Computed values

Crystal & System & Theory & Remark & Product-state bond length of the newly formed Sn–O bond [Å] \\
\hline
hydroxylated rutile SnO2(110), with 4.7 terminal OH and 4.7 bridging OH per nm² & reaction OH* + MeOH → OMe* + H2O (surface group's replacement), 1.29 nm² cell & r2SCAN+rVV10 & sensitive to the slab's thickness & 2.03 \\